## CaBO3 (P1)
DFT (PBEsol) results
static εr: 8

## triclinic Hf2SrBa3Se4S4 (No. 1)
DFT (PBEsol) results
static εr: 11

## CaSnO3 (Imma)
r2SCAN meta-GGA results
static εr: 42
experimental value: CaSnO3 (perovskite, Pnma): static permittivity = 14 (ceramic, 293 K, at 1 MHz)

## tetragonal Cd2GeSiN4 (No. 82)
DFT (PBEsol) results
static εr: 12

## monoclinic NbLu2KO6 (No. 12)
DFT (PBEsol) results
static εr: 18

## monoclinic InAlLa2O6 (No. 14)
DFT (PBEsol) results
static εr: 24

## triclinic Zn2Ag4Si2Se3S5 (No. 1), +4.5% uniaxial strain along [100]
DFT (PBEsol) results
remark: doubtful
static εr: 10

## rhombohedral TaBiCaBaO6 (No. 146)
DFT (PBEsol) results
static εr: 40

## tetragonal ordered Cs0.5Li0.5I (No. 129), +3% uniaxial strain along [001], other dimensions held
r2SCAN meta-GGA results
static εr: 8

## trigonal TeAsF (No. 156)
DFT-LDA results
remark: doubtful
static εr: 108

## rhombohedral BiAlScLiO6 (No. 146)
r2SCAN+D3(BJ) results
static εr: 14

## hexagonal copper aluminium disulphide (No. 194), +2.4% uniaxial strain along [11-20], other dimensions held
r2SCAN+D3(BJ)-ATM results
static εr: 9
experimental value: unstrained CuAlS2 (I-42d): static permittivity = 7

## monoclinic AgCuSiSe3 (No. 4)
DFT (PBEsol) results
remark: doubtful
static εr: 13

## Li2BaSe2 (P-3m1), on the lattice of Li2SrSe2
DFT (PBEsol) results
static εr: 9

## rhombohedral ordered Cd0.25Zn0.75S (No. 160), at 3 GPa
DFT (PBEsol) results
static εr: 9

## Ba4Hf3O10 (I4/mmm), at 4 GPa
r2SCAN+D3(BJ) results
static εr: 27